Computed values

PBE0@PBE predicts that ordered K0.5Na0.5LiSe [P4mm] (+2% biaxial strain in the (001) plane, other dimensions held) has a calculated Eg (direct) of 3.604 eV.

PBE0@PBE predicts that ordered NaAl0.5In0.5Si2O6 [C2] (+2.4% biaxial strain in the (001) plane, other dimensions held) has a calculated Eg (direct) of 6.565 eV.

DFT (PBE) predicts that ordered Mg0.5Zn0.5F2 [Cmmm] has a calculated Eg (direct) of 5.138 eV.

DFT (PBE) predicts that CsSr2AsCl2 [P-6m2] has a calculated Eg (direct) of 0.504 eV.

HSE06@PBE gives a two-dimensional crystal of ordered AlSe0.5S0.5 a calculated Eg (direct) of 3.470 eV.

DFT (PBE) gives HfGeO4 [P-42_1m] a calculated Eg (direct) of 2.286 eV.

GW (G0W0 from PBE) gives ordered CsI0.5Br0.5 [R-3m] a calculated Eg (direct) of 6.145 eV.

DFT (LDA) predicts that Sn2SSe [Pmn21] (-1% biaxial strain in the (010) plane) has a calculated Eg (direct) of 0.699 eV.